r2SCAN meta-GGA gives MoO7WZr (P-1) a volume per atom of 11.9 Å^3/atom. r²SCAN+rVV10 predicts that MnP5Sc3Ti (R-3m) has a volume per atom of 17.1 Å^3/atom.